First-principles data

Task: estimate the HSE06 result for neutral Va_Pd in Y-Pd-Ga compound Y2Pd2Ga (P4/mbm, #127) (30-atom cell).
Answer: density of states within about 0.4 eV of the Fermi level 0.456 states/eV per atom

Q: What does OFR2 give for the Cd-In compound CdIn8 (I4/mmm, #139)?
A: The density of states within about 0.4 eV of the Fermi level is 0.428 states/eV per atom.

Task: estimate the HSE06 result for Al_Zn (site 2 of 3) in Ba-Zn-In-Sn compound Ba2Zn4In3Sn (P-4m2, #115) (1 in 16).
Answer: density of states within about 0.4 eV of the Fermi level 0.352 states/eV per atom

Task: estimate the optB88-vdW result for neutral Va_Ge in yttrium gallium germanide (YGaGe) (P3m1, #156) (24-atom cell).
Answer: density of states within about 0.4 eV of the Fermi level 0.348 states/eV per atom

Task: estimate the HSE06 result for Pt_Pd in lanthanum cobalt palladium phosphide (LaCoPdP2) (Cmme, #67) (1 in 6).
Answer: density of states within about 0.4 eV of the Fermi level 0.303 states/eV per atom

Q: What does r2SCAN+rVV10 give for neutral Va_Ge in Co4Hf3Ge2Si2 (Immm, #71) (33-atom cell)?
A: The density of states within about 0.4 eV of the Fermi level is 0.621 states/eV per atom.

Task: estimate the PBEsol result for neutral Va_Hf in hafnium tungsten silicide (HfWSi) (Pnma, #62) (24-atom cell).
Answer: density of states within about 0.4 eV of the Fermi level 0.336 states/eV per atom

Task: estimate the TM result for Pb substituting for Bi (site 2 of 3) in La2RhBi4 (P-4m2) (1 in 16).
Answer: density of states within about 0.4 eV of the Fermi level 0.705 states/eV per atom

Q: What does r2SCAN give for Sb_Bi in Sr-Cu-Bi compound SrCuBi (P-6m2, #187) (1 in 8)?
A: The density of states within about 0.4 eV of the Fermi level is 0.226 states/eV per atom.

Task: estimate the TM result for Pb substituting for Pd (11-fold site) in hexagonal Pd2Ge (P-62m) (8.33% Pb).
Answer: density of states within about 0.4 eV of the Fermi level 0.334 states/eV per atom

Task: estimate the r2SCAN result for a neutral Hf vacancy in HfRuSb (F-43m) (24-atom cell).
Answer: density of states within about 0.4 eV of the Fermi level 0.787 states/eV per atom

Task: estimate the PBEsol result for Rh_Pt in Pt-Cu-Al compound Pt2CuAl (P4/mmm, #123) (1 in 16).
Answer: density of states within about 0.4 eV of the Fermi level 0.260 states/eV per atom

Task: estimate the r2SCAN result for Zn substituting for Al (site 2 of 3) in FeAl6 (Cmcm) (1 in 24).
Answer: density of states within about 0.4 eV of the Fermi level 0.296 states/eV per atom

Q: What does HISS give for neutral Va_Zr (8-fold site) in Zr-Ag-Zn compound Zr3AgZn2 (P4/mmm, #123) (24-atom cell)?
A: The density of states within about 0.4 eV of the Fermi level is 0.616 states/eV per atom.

Q: What does PBEsol give for Al_Si (site 5 of 7) in GeSi15 (R3, #146) (1 in 30) (remark: doubtful)?
A: The density of states within about 0.4 eV of the Fermi level is 0.156 states/eV per atom.

Q: What does AM05 give for A15 triniobium germanide?
A: The density of states within about 0.4 eV of the Fermi level is 1.113 states/eV per atom.